Simulation summary

LAK on r2SCAN geometries gives an In atom (bonded to 6 O; 3.21 Å from the defect) at interstitial H (charge -1; as a hydroxyl; nearest metals Ga at 2.2 Å, Zn at 2.4 Å, Ga at 2.4 Å, In at 2.9 Å and Ga at 3.0 Å) in amorphous InGaZnO4 (remark: such values missed their lab check, which had only other elements; a learned potential made the glass; metals trap two of the electrons, and in HSE06 such forms are almost never as stable as charge +1; includes a lasting rearrangement of the glass) a quadrupole coupling C_Q of ¹¹⁵In of 168 MHz.

LAK on r2SCAN geometries predicts that an In atom (bonded to 6 O; 3.76 Å from the defect) at interstitial H (charge -1; as H on metal; nearest metals In at 1.9 Å, In at 2.0 Å, In at 2.9 Å, In at 3.1 Å and In at 3.1 Å) in amorphous In2O3 (remark: such values missed their lab check, which had only other elements; a learned potential made the glass; usually not the lowest form at this charge) has a quadrupole coupling C_Q of ¹¹⁵In of 183 MHz.